Calculated properties

crystal; space group; method; computed band-gap energy [eV]
ordered AlW0.5Mo0.5; C2/m; DFT-PBEsol; 0.00
BiAuH4; Cmmm; r²SCAN+D3(BJ); 0.00